[DFT (PBEsol)] Co (space group P63/mmc), cleavage along a (0001) plane doped with Hf at Co sites, Γ_Hf = 4.78 nm⁻² (1 per 4 primitive 2D cells), cell charge q = 0, cleaved between atomic planes spaced by 1.98 Å: rigid decohesion energy at an opening of 0.25 Å = 0.377 J/m^2, rigid decohesion energy at an opening of 0.45 Å = 0.978 J/m^2, rigid decohesion energy at an opening of 0.56 Å = 1.344 J/m^2, rigid decohesion energy at an opening of 0.65 Å = 1.645 J/m^2, rigid decohesion energy at an opening of 0.9 Å = 2.428 J/m^2, rigid decohesion energy at an opening of 1.4 Å = 3.609 J/m^2
[harmonic transition-state theory on r2SCAN+rVV10//rev-vdW-DF2] the reaction CCHCHCHCHC* → CCHCHCHCC* + H* on Ir(111) precovered with 3.9 N per nm², 1.03 nm² cell (remark: the same calculation in rev-vdW-DF2 missed its lab check on clean surfaces' barriers): log10(k_rev/s⁻¹) at 300 °C, per site at unit coverages = 2.3
[PBEsol on HSE06 geometries] monoclinic ZrO2 (space group P21/c), Pt on Zr's site, charge +1, spin 1/2, about C1 symmetry, nucleus: O with 3 Zr at 2.05 to 2.19 Å, 2.79 Å from the atom with the most spin: ¹⁷O A_iso = -3.14 MHz, anisotropic ¹⁷O hyperfine coupling constant b (A∥ = a + 2b) = -5.15 MHz, CQ(¹⁷O) = 0.72 MHz, Voronoi spin population of the atom = 0.032 electrons
[r2SCAN+rVV10//rev-vdW-DF2] reaction 1/2 [Cu(iPr-amd)]2(g) + 1/4 [Al(CH3)3]2(g) → Cu(s) + 1/2 Al(iPr-amd)(CH3)2(g) + 1/2 CH3CH(CH3)NC(CH3)NC(CH3)CH3(g) + 1/2 CH4(g), iPr-amd: N,N'-diisopropylacetamidinate (remark: this method missed its lab check, putting depositions too far uphill): electronic reaction energy ΔEr = -0.94 eV, Gibbs reaction energy at 200 °C, all gases at 1 bar each = -1.63 eV, Gibbs reaction energy at 300 °C, all gases at 1 bar each = -1.76 eV, Gibbs reaction energy at 400 °C, all gases at 1 bar each = -1.89 eV
[r2SCAN with semicore states] amorphous gallium-zinc oxide (1:5 Ga:Zn), O atom (bonded to 1 Ga and 2 Zn at 1.85 to 1.98 Å), pristine, quenched model 5 (remark: such values missed their lab check; a learned potential made the glass): ¹⁷O quadrupole coupling C_Q (eQV_zz/h) = 5.07 MHz
[ωB97X-D3(BJ)] Ir(acac)(CO)2 + H2S → IrH(acac)(SH)(CO)2 (gas-phase oxidative addition), acac: acetylacetonate: activation entropy at 298 K and 1 bar relative to the separated reactants on the singlet surface = -140.4 J/(mol K), ZPE(TS) − ΣZPE(isolated reactants) for the singlet path = -1.0 kJ/mol
[optB86b-vdW on r2SCAN geometries] ZrSi2 (space group Cmcm), interstitial vanadium atom (remark: not checked against measurements): solution energy of V relative to bulk V = 0.93 eV
[r2SCAN on HSE06 geometries] A-type La2O3, complex formed by a Ge-on-La substitution and the O self-interstitial, charge 0, spin 1/2, about C1 symmetry, nucleus: La with 7 O at 2.36 to 2.72 Å, 2.63 Å from the atom with the most spin (remark: this charge is never the stable one): Voronoi spin population of the atom = -0.003 electrons
[RPBE-D3//r2SCAN+rVV10] GaEt3 adsorbed on chlorinated rutile TiO2(110), with 2.6 terminal Cl and 2.6 bridging Cl per nm², molecularly adsorbed at 0.87 per nm² (remark: not checked against measurements; depends on the slab's thickness; at best metastable, as a reacted form is lower in r2SCAN+rVV10): E_ads (negative for stable adsorption) = -1.08 eV
[HSE06 on r2SCAN+rVV10 geometries] rock salt GaN with Be on 25% of the cation sites and Si on 25% of the cation sites, stress-free, one quasi-random Ga24Be12Si12N48 cell (remark: this method missed its lab check): theoretical bandgap energy (counting any defect levels) = 3.26 eV
[r2SCAN + T-matrix and Boltzmann transport] baddeleyite-type HfO2, Mg-on-Hf substitution, charge state +1, 1 unpaired electron, free-carrier scattering neglected, defect concentration 1 × 10²⁰ cm⁻³ (remark: this method missed its lab check on dopants that give free carriers; leaves out scattering by the defect's spin or reorientation; the host's anharmonic force constants fit less well than usual; rough, as a distortion around the defect is nearly unstable): mean inverse phonon lifetime at 1.5 THz from the defect mass difference alone = 0.75 ns⁻¹, mean inverse phonon lifetime at 2 THz from the defect mass difference alone = 2.3 ns⁻¹, mean inverse phonon lifetime at 3 THz from the defect mass difference alone = 13 ns⁻¹, mean inverse phonon lifetime at 4 THz from the defect mass difference alone = 38 ns⁻¹, mean inverse phonon lifetime at 6 THz from the defect mass difference alone = 51 ns⁻¹, mean inverse phonon lifetime at 8 THz from the defect mass difference alone = 18 ns⁻¹
[HSE06 ΔSCF on r2SCAN+rVV10 geometries] a-Ta2O5 (4.7 OH/nm²), C atom (in C4H12HfN2; bonded to 3 H and N; one of 4 alike) of the adsorbed product of the step O-H* + O-Hf(NMe2)3* → (O)2Hf(NMe2)2* + HNMe2 (earlier: Hf(NMe2)4 binds at O-H and loses NMe2 as HNMe2), θ = 0.79 nm⁻² (remark: not checked against measurements; one small patch, and a learned potential made the glass; the surface is metastable, as it has a lower form; the product may have lower forms): C 1s CLS referenced to C bonded to 3 H and N in free Hf(NMe2)4, average of 8 like atoms = -0.35 eV